First-principles data

[PBEsol+D3(BJ)-ATM] SrGeBr6 (space group Fm-3m): E_form = -1.1 eV atom⁻¹
[LDA] Cd3ZnS2Se2 (space group #156) (remark: doubtful: it includes the strain energy of another functional's geometry): E_form = -0.6 eV atom⁻¹
[TPSS] ScTiGeN (space group #164) (remark: doubtful: it includes the strain energy of another functional's geometry): E_form = -1.3 eV atom⁻¹
[r²SCAN+rVV10] Pb3HgTe4 (space group #123) (remark: doubtful: it includes the strain energy of another functional's geometry): E_form = -0.3 eV atom⁻¹
[SCAN] Ba2SO (space group #51) (remark: doubtful: it includes the strain energy of another functional's geometry): E_form = -2.5 eV atom⁻¹
[PET-OMat-S (machine-learned potential)] V5Au7 (space group C2/m): E_form = 0.0 eV atom⁻¹
[PBEsol] ScPt2Ga (space group #63): E_form = -1.0 eV atom⁻¹
[r²SCAN+rVV10] Y3Co7Cu2 (space group #166) (remark: doubtful: it includes the strain energy of another functional's geometry): E_form = -0.1 eV atom⁻¹